At the r2SCAN+rVV10 level, rhombohedral strontium rhodium phosphide Sr$_2$RhP (space group R3m, no. 160) shows an enthalpy of formation of -0.83 eV/atom.

At the r2SCAN level, monoclinic GeP$_4$ (space group P2$_1$/c, no. 14) shows an enthalpy of formation of 0.14 eV/atom.

According to r2SCAN, La6N3S4Br (space group Pnma) has an enthalpy of formation of -2.23 eV/atom.

According to r2SCAN+rVV10, triclinic C$_9$H$_{14}$N$_2$O$_4$Pt (space group P-1, no. 2) has an enthalpy of formation of -0.37 eV/atom.

According to r2SCAN, tetragonal palladium arsenide Pd$_6$As (space group P4/mmm, no. 123) has an enthalpy of formation of -0.23 eV/atom.

At the r2SCAN+rVV10 level, Na2BaSnS4 (space group I-42m) shows an enthalpy of formation of -1.41 eV/atom.

According to r2SCAN, orthorhombic thallium rhodium uranium sulfide TlRhUS$_3$ (space group Cmcm, no. 63) has an enthalpy of formation of -1.10 eV/atom.

At the r2SCAN level, ScPdZnAl (space group F-43m) shows an enthalpy of formation of -0.69 eV/atom.

According to r2SCAN, rhombohedral intermetallic Mg$_4$AgZn$_3$ (space group R-3m, no. 166) has an enthalpy of formation of -0.10 eV/atom.

According to r2SCAN, NaAmMo2O8 (space group I-4) has an enthalpy of formation of -2.50 eV/atom.

At the r2SCAN level, Pr3Ru2Ge2 (space group Pbcm) shows an enthalpy of formation of -0.64 eV/atom.

According to r2SCAN, rhombohedral yttrium scandium aluminum sulfide YSc$_2$AlS$_6$ (space group R3, no. 146) has an enthalpy of formation of -1.93 eV/atom.

According to r2SCAN, Cs3TiF7 (space group P4/mbm) has an enthalpy of formation of -3.43 eV/atom.

At the r2SCAN level, tetragonal intermetallic ZrTi$_2$Rh$_3$ (space group P4/mmm, no. 123) shows an enthalpy of formation of -0.83 eV/atom.

At the r2SCAN+U level, monoclinic NpO$_2$H$_2$Cl (space group P2$_1$/m, no. 11) shows an enthalpy of formation of -2.18 eV/atom.

At the r2SCAN level, orthorhombic strontium iridium arsenide SrIrAs$_2$ (space group Cmcm, no. 63) shows an enthalpy of formation of -0.82 eV/atom.